At the r2SCAN+rVV10 level, a loss peak (mostly the Ge-H stretch of GeH2 bonded to two Si) in the infrared difference spectrum (after less before, reacting groups only, field normal to the surface, 20 cm-1 line width) of the step Cl* + H* → HCl(g) (with one atom from each of two neighbouring top atoms that aren't dimerised (GeH-Cl and GeH-H); each site atom also has an outer H) on H/Si(001)-(2×1) (fully covered apart from the reacting sites) (2.4 nm² cell) (remark: the product may have lower forms) shows a harmonic wavenumber of 2153 cm-1.
According to rev-vdW-DF2, the band of the antisymmetric C-H stretch of CH3 bonded to O (one mode per cell) at the reacting site after the step O-H* + Hf(MeCp)2Me(OMe) → O-Hf(MeCp)2(OMe)* + CH4 on hydroxylated α-Al2O3(0001), with 15.3 bridging OH per nm² (1.4 nm² cell) (remark: such values missed their lab check in r2SCAN+rVV10; the product may have lower forms) has a harmonic wavenumber of 2961 cm-1.
At the DFT (PBEsol) level, the band of the bend of CH bonded to two C and Hf (the 2nd highest in wavenumber of 6 such; one mode per cell) at the reacting site after the step O-Hf(C5H5)(NMe2)2* → O-HfH(C5H5)(NMe2)* + MeN=CH2 (earlier: HfCp(NMe2)3 binds at O-H and loses NMe2 as HNMe2) on α-cristobalite SiO₂(101) surface with 4.9 single silanol groups per nm² (1.6 nm² cell) (remark: such values missed their lab check in r2SCAN+rVV10; the product may have lower forms) shows a harmonic wavenumber of 1221 cm-1.
At the r2SCAN+rVV10 level, the band of the C-H stretch of CH3 bonded to N (the highest in wavenumber of 3 such; one mode per cell) at the reacting site after the step N-H* + SiMe2(NMe2)2 → N-SiMe(NMe2)2* + CH4 on β-Si₃N₄(0001) functionalized with NH₂ at 6.0/nm² and NH at 6.0/nm² (1.5 nm² cell) (remark: such values missed their lab check in r2SCAN+rVV10; the product may have lower forms) shows a harmonic wavenumber of 3131 cm-1, an anharmonic wavenumber (Morse estimate) of 3007 cm-1 and a harmonic wavenumber with D in place of H of 2312 cm-1.